Calculated properties

| Crystal | Symmetry | Case | Method | Remark | Result |
|---|---|---|---|---|---|
| Al2MnO5 | Cmcm | - | DFT (r2SCAN) | - | Debye mean of the sound speeds 6.08 km/s; highest sound speed in any direction 10.22 km/s; lowest sound speed in any direction 4.47 km/s; acoustic impedance of a polycrystal 38.6 MRayl; least lattice thermal conductivity at 300 K by Cahill's model 1.64 W/(m K) |
| Ga2ScN3 | P3m1 | - | DFT (r2SCAN) | the magnetic order is undecided | net magnetic moment 0.01 μB/atom |
| In4AsS3 | I4/mmm | - | DFT (r2SCAN) | - | net magnetic moment 0.00 μB/atom |
| AgLaSb2O5 | P422 | - | r2SCAN+rVV10 | - | formation energy -1.83 eV/atom |
| PdRhFe2 | I4/mmm | (100) surface | DFT (r2SCAN) | - | work function 4.76 eV |
| HfGeF8 | Cmmm | - | r2SCAN+rVV10 | - | formation energy -3.28 eV/atom |
| CoSrN | Cmcm | - | DFT (r2SCAN) | - | shear modulus 32 GPa; Young's modulus 82 GPa |
| La2Ge2VN5 | P21 | - | DFT (r2SCAN) | - | volume 15.8 Å³/atom |